Computed values

BH$_{2}$OC(CH$_{3}$)(CHC(CH$_{3}$)(O))/Ir(111)
functional: rev-vdW-DF2
remark: this method missed its lab check on binding energies; some starts fell apart, so it may be short-lived
harmonic Gibbs free energy of adsorption at 10 Pa and 200 °C: -0.72 eV
harmonic Gibbs free energy of adsorption at 10 Pa and 300 °C: -0.42 eV
harmonic Gibbs free energy of adsorption at 10 Pa and 400 °C: -0.12 eV

Cu substituting for Sc at the coincidence interface of Al$_{3}$Sc(111) with Ti-terminated TiN(111), preferred site, area per solute 0.87 nm², surface cell ratio 1:4, relative rotation 0°, residual TiN strain -3.4% / -3.4%
functional: r²SCAN
remark: an idealized interface, with no sites tried inside the TiN
nearest Al neighbor distance of the Cu solute: 2.78 Å
nearest Ti neighbor distance of the Cu solute: 2.87 Å
Hirshfeld-partitioned magnetic moment of solute Cu: 0.00 Bohr magnetons
Voronoi polyhedral volume of the Cu solute atom: 16.0 Å³

amorphous HfO2 with 6.7 OH per nm², reaction ethanedithiol → C2H5S2* + H* (by S-H scission; ethanedithiol = 1,2-ethanedithiol), 1.19 nm² cell, gas at 10 Pa
functional: transition-state theory on optB88-vdW//r2SCAN+rVV10
remark: r2SCAN+rVV10 missed its lab check on sticking probabilities; one patch of a glass that a learned potential made; the product can fall back, so it assumes a further step that takes 1 s; with estimated vibrations
log10 of the net turnover frequency in s⁻¹ at 150 °C, neglecting competing reactions: -4.3
log10 of the net turnover frequency in s⁻¹ at 250 °C, neglecting competing reactions: -5.3
log10 of the net turnover frequency in s⁻¹ at 350 °C, neglecting competing reactions: -6.6
log10 of the net turnover frequency in s⁻¹ at 450 °C, neglecting competing reactions: -7.6

interstitial F in amorphous InGaZnO4 of low density (5.24 g/cm³), at a site where it rests at charge -1 as a fluoride ion, with F bonded to Ga at 1.85 Å, Zn at 2.17 Å, Fermi level at the conduction band minimum, against ½F2
functional: r²SCAN
remark: a learned potential made the glass; not checked against measurements; one site in one model
formation energy at charge -1: -3.61 eV

reaction HCl* → Cl* + H* on Si-terminated C54-TiSi2(111) precovered with 7.3 Cl per nm², cell cross-section 1.36 nm^2
functional: RPBE//rev-vdW-DF2
remark: the surface itself rearranges; the layer rearranges into a lower form than its reference; the layer has a lower arrangement that the search missed; counts from the reactant's rearranged layer; the top may be too high, as its layer is in a higher form than the reactant's; may include a further rebuilding of the surface; the reactant is unbound in this method, so this means little
reaction barrier measured from the adsorbed reactant: 0.26 eV

Ge (Fd$\bar{3}$m, #227), under uniaxial tension along [100], all other stress components relaxed
functional: r²SCAN
remark: on a k-mesh that may miss the band edges
calculated band-gap energy at 0% tensile elongation: 0.31 eV
calculated band-gap energy at 1% tensile elongation: 0.22 eV
calculated band-gap energy at 2.5% tensile elongation: 0.09 eV
calculated band-gap energy at 5% tensile elongation: 0.00 eV
calculated band-gap energy at 7.5% tensile elongation: 0.00 eV
calculated band-gap energy at 10% tensile elongation: 0.00 eV

Se-substitutional P in freestanding ML 1T-ZrSe$_{2}$
functional: HSE06
remark: depends on the cell's size; a lower bound, as the guest's own compounds aren't counted; not checked against measurements
zero-charge formation energy under zirconium-rich conditions, with phosphorus from black phosphorus: 0.06 eV
zero-charge formation energy under selenium-rich conditions, with phosphorus from black phosphorus: 2.41 eV

ionizing collision of an electron with a free CrOCl molecule producing CrCl + O⁺ + 2e
functional: CCSD(T)//ωB97X-D3(BJ)
remark: not checked against measurements; a large triples correction
0 K thermochemical limit for the reaction: 18.70 eV

wurtzite GaN with Zn on 16.7% of the cation sites and Zr on 16.7% of the cation sites, (0001) film at +2% biaxial strain, one quasi-random Ga32Zn8Zr8N48 cell
functional: PBEsol
remark: not checked against measurements
longitudinal sound velocity v$_{33}$^D: 6.58 km/s

a regular O atom near the interface of amorphous HfO2 on amorphous InGaZnO4, 1.4 Å into the amorphous InGaZnO4 from interface 1, total charge +1, reaction: O-H → H on another O, sought towards the channel's middle
functional: HSE06
remark: one path at one site in one model; the products have a lower arrangement; not checked against measurements
E$_{a}$,rev: 0.23 eV
ΔE = E$_{final}$ − E$_{initial}$: 0.24 eV

TiN (Fm$\bar{3}$m, #225), (5 $\bar{1}$ 1) surface plane, vicinal of (100), no reconstruction, lowest-energy step termination at mid-range μ in PBEsol, lowest CN = 3 (N), N step excess of +0.5 atoms per period over bulk and terrace contributions
functional: PBEsol
remark: not checked against measurements
vacuum work function: 4.00 eV

Si$_{2}$ON$_{2}$ (Cmc2$_{1}$, #36), Re$_{\mathrm{Si}}$
functional: HSE06
d$_{NN}$(Re–O) at q = +2: 1.78 Å
off-center displacement of Re (charge state +2): 0.09 Å
d$_{NN}$(Re–O) at q = +1: 1.81 Å
off-center displacement of Re (charge state +1): 0.18 Å
d$_{NN}$(Re–O) at q = 0: 1.82 Å
off-center displacement of Re (charge state 0): 0.27 Å

the L12 Al3Sc(111) / one sheet of graphene / L12 Al3Sc(111) junction, listed from the bottom up, matched at 3:16:3 surface cells, strained by up to 0.9%, each crystal's close-packed rows turned from the last one's by 30° then 30°, the two leads aligned, taking the sheet's zigzag rows
functional: r2SCAN+rVV10
remark: an idealized interface
interlayer spacing (between the graphene and the upper Al3Sc): 3.67 Å
shortest C-Al distance (between the graphene and the upper Al3Sc): 3.65 Å
shortest C-Sc distance (between the graphene and the upper Al3Sc): 3.79 Å

beta-Si3N4 (P63/m), Rh on Si's site, net spin 0 μB at charge -3 and 1 μB at charge -4
functional: r2SCAN + one-dimensional multiphonon theory with HSE06 coupling
remark: one charge is never the lowest (negative U); the spin is unsure; an unsure charge correction; the repulsion is overstated; such values missed their lab check badly, and real capture can be far faster
direct NMP electron capture cross section, 300 K, charge state -3: 6.1e-23 cm²

NiAl (Pm$\bar{3}$m, #221), solute Si atoms, rich limits from the elemental reference phases or the onset of spontaneous vacancy formation, neglecting secondary compound phases
functional: PBEsol on r2SCAN geometries
remark: the same calculation in r2SCAN missed its lab check; this route is in doubt
Ni-rich equilibrium activation enthalpy of diffusion via V_Ni, with its most stable site as the zero of energy: 6.16 eV
equilibrium E$_{a}$ for Al-vacancy-assisted diffusion from the ground-state site, Ni-rich: 2.71 eV
equilibrium E$_{a}$ for Ni-vacancy-assisted diffusion from the ground-state site, Al-rich: 2.80 eV
Al-rich equilibrium activation enthalpy of diffusion via V_Al, with its most stable site as the zero of energy: 3.83 eV

Pca2₁ Hf$_{0.5}$Zr$_{0.5}$O$_{2}$ with 6.25% Sc on cation sites, compensated by vacancies on 1.56% of O sites, +3% biaxial strain relative to the polar phase's (001) plane, lowest-energy orientation for this phase, one Hf$_{15}$Zr$_{15}$Sc$_{2}$O$_{63}$ SQS cell
functional: HSE06 on r2SCAN+rVV10 geometries
remark: not checked against measurements
relative energy with respect to the ferroelectric Pca2_1 film: -23.6 meV per formula unit

Rh$_{5}$Si$_{3}$ (Pbam, #55), geometry optimized at the r²SCAN level, axis convention c < a < b
functional: HSE06 + Boltzmann transport with a constant mean free path
remark: the same calculation in r2SCAN missed its lab check
ordinary Hall effect (OHE) coefficient in a weak a-axis magnetic field at 295 K (negative for electrons): 2.42 ×10⁻¹⁰ m³/C
ordinary R$_{H}$ (B ∥ b, B → 0, 295 K): 1.97 ×10⁻¹⁰ m³/C
initial slope dρ_H/dB of the ordinary Hall resistivity at 295 K for B ∥ c (negative if electron-like): 0.006 ×10⁻¹⁰ m³/C
ordinary Hall coefficient R$_{0}$ in the weak-field limit at 295 K, averaged over directions (negative for electron-like carriers): 1.47 ×10⁻¹⁰ m³/C

gaseous NiCpH, name: (cyclopentadienyl)hydridonickel
functional: ωB97X-D3(BJ)
E$_{ZPE}$: 2.442 eV

interstitial F in amorphous In-Ga-Zn oxide (In:Ga:Zn = 1:3:2), at a site where it rests at charge -1 as a fluoride ion, with F bonded to In at 2.12 Å, Zn at 2.35 Å, In at 2.39 Å, Fermi level at the conduction band minimum, against ½F2
functional: HISS
remark: a learned potential made the glass; not checked against measurements; one site in one model
formation energy at charge -1: -4.10 eV

4H-SiC with SiO$_{2}$ films on its polar faces, C atom (bonded to 1 C at 1.66 Å and 3 Si at 1.92 to 1.93 Å; bonded to the added C; 5.8 Å into the 4H-SiC from the interface at the C face (000-1) of 4H-SiC) at C on Si's site (charge 0; 6.4 Å into the 4H-SiC from the interface at the C face (000-1) of 4H-SiC) in a stack
functional: r2SCAN ΔSCF on HSE06 geometries
remark: atoms' shifts narrowly missed their lab check; one small model of the interface
C 1s core-level shift relative to the mean binding energy inside defect-free 4H-SiC: 0.62 eV

MgO (Fm$\bar{3}$m, #225), Vac$_{\mathrm{O}}$-Vac$_{\mathrm{O}}$ pair, charge +1, spin 1/2, about D2h symmetry
functional: r2SCAN on HSE06 geometries
N↑ − N↓ summed over all Mg atoms: 0.80 electrons
N↑ − N↓ summed over all O atoms: 0.20 electrons

the gas-phase reaction GeH → Ge + H
functional: PBE0-D3(BJ)
reactant Ge-H distance to the leaving group: 1.597 Å
cumulative Wiberg-Mayer bond order of the leaving ligand to the remaining fragment: 0.99
relaxed force constant of the dissociating bond: 208 N/m
Bader charge of the leaving ligand in the reactant: -0.42 e
electronic dissociation energy to unrelaxed fragments: 276 kJ/mol

clean Si(001)-(2×1) with one C atom in the nearest equivalent top-layer site not bonded to the reaction site, reaction AsH3(g) → AsH2* + H* (dissociative adsorption) at the two atoms of one dimer (bare Si and bare Si), periodic surface cell, 2.36 nm²
functional: r2SCAN+rVV10
remark: this method missed its lab check on barriers
ΔE‡ (from the adsorbed state): 0.60 eV
ΔE‡ measured from the infinitely separated reactants: -0.39 eV
E$_{a}$,rev: 2.16 eV

beta-Ga$_{2}$O$_{3}$, oxygen vacancies, fourfold-coordinated O site, +2 charge state, free-carrier scattering neglected, defect concentration 1×10²⁰ cm⁻³
functional: r2SCAN + T-matrix and Boltzmann transport
remark: this method missed its lab check on dopants that give free carriers; the defect's scattering is probably a little low; a lower structure may have been missed; this charge state may not be the stable one
mean defect scattering rate of 1.5 THz phonons: 3.4 ns⁻¹
mean defect scattering rate of 2 THz phonons: 13 ns⁻¹
mean defect scattering rate of 3 THz phonons: 79 ns⁻¹
mean defect scattering rate of 4 THz phonons: 85 ns⁻¹
mean defect scattering rate of 6 THz phonons: 91 ns⁻¹

a-InGaZnO (In:Ga:Zn = 5:1:6), O atom (bonded to 1 In and 3 Zn; 3.74 Å from the defect) at interstitial H (charge -1; as H on metal; nearest metals Zn at 1.6 Å, In at 2.0 Å, Zn at 3.0 Å, Ga at 3.1 Å and Zn at 3.2 Å)
functional: LAK on r2SCAN geometries
remark: such values missed their lab check; a learned potential made the glass; usually not the lowest form at this charge
¹⁷O quadrupolar coupling constant C_Q: -2.61 MHz

monoclinic HfO$_{2}$(001) sandwiched between TaN(001) electrodes, Ta atom (bonded to 2 O at 2.07 to 2.11 Å, 4 N at 2.12 to 2.52 Å and 1 Ta at 2.78 Å; bonded to the added O; in the electrode's outer plane) at O on N's site (in the electrode's outer plane) in a stack
functional: r2SCAN ΔSCF
remark: atoms' shifts narrowly missed their lab check; one small model of the interface; the stack has a lower, rebuilt form
Ta 4f XPS binding energy difference (solid vs. Fermi level minus gas-phase TaF$_{5}$ vs. vacuum level): -11.33 eV
Ta 4f XPS chemical shift from the mean line of the electrode interior in the defect-free stack: 0.62 eV

polar orthorhombic (Pca21) ZrO$_{2}$ with La on 3.12% of the cation sites and Ta on 3.12% of the cation sites, cell and ions relaxed to zero stress, single Zr$_{30}$LaTaO$_{64}$ SQS cell
functional: LDA
remark: not checked against measurements
ε$_{∞}$ (mean): 5.51

SiO$_{2}$ (amorphous, free surface OH: 1.4 nm⁻²), etch step (*O)SiF3 + HF(g) + H2O(g) → *OH + H2O(g) + SiF4(g) (HF breaking the last Si-O back bond, with H2O as the proton's relay; once the site has reacted with 2 HF), Si site, reactant r(Si-F) = 1.56, 1.57, 1.58 Å and r(Si-O) = 1.59 Å, rupture of the 1.59 Å bond, A$_{cell}$ = 1.45 nm²
functional: r2SCAN+rVV10
remark: one patch of a glass that a learned potential made; one site of one small amorphous model; the surface is metastable, as it has a lower form
vibrational zero-point energy of the separated products relative to that of the separated reactants: 0.06 eV

RuAl (Pm$\bar{3}$m, #221), freestanding 0.48-nm-diameter nanowire oriented along the [100] direction, 4 atoms per unit cell, composition Al$_{2}$Ru$_{2}$
functional: r²SCAN
remark: this method missed its lab check on elements' work functions
workfunction ϕ: 3.98 eV

gas-phase reaction AlF3(PMe3) → AlF3 + PMe3
functional: a collision-limit estimate on r2SCAN-D4//PBE0-D3(BJ)
remark: not checked against measurements
upper bound on log10(k∞/s⁻¹) at 200 °C: 0.7
upper bound on log10(k∞/s⁻¹) at 300 °C: 3.7
upper bound on log10(k∞/s⁻¹) at 400 °C: 5.8

WSi$_{2}$ (I4/mmm, #139), substrate-free layer, 0.68 nm thick, parallel to the (110) plane, 3 ML, T = 300 K, I ∥ [1$\bar{1}$0]
functional: PBEsol on rescaled r2SCAN geometries
remark: not checked against measurements
width-normalized ballistic conductance: 7.33 G₀/nm
ballistic conductance per unit cross-sectional area: 0.835 ×10¹⁵ S/m²
ballistic conductance per area normalized to the bulk value: 6.07
relative conductivity σ/σ$_{bulk}$ (constant-τ approximation, same τ for both): 3.56

gaseous Hf(CH3O)(MeCp)2(CH3), at 10 Pa with 100 Pa N$_{2}$ as the bath gas
functional: unimolecular rate theory on r2SCAN-D4//PBE0-D3(BJ)
remark: the same calculation in ωB97M-V missed its lab check on main-group rates
decadic logarithm of the overall unimolecular decomposition rate by single-step reactions, in s⁻¹, at 100 °C: -8.3
decadic logarithm of the overall unimolecular decomposition rate by single-step reactions, in s⁻¹, at 200 °C: -4.0
decadic logarithm of the overall unimolecular decomposition rate by single-step reactions, in s⁻¹, at 300 °C: -1.2
decadic logarithm of the overall unimolecular decomposition rate by single-step reactions, in s⁻¹, at 400 °C: 0.8
temperature needed for one-step unimolecular decomposition at a total rate of 0.01 s⁻¹: 265 °C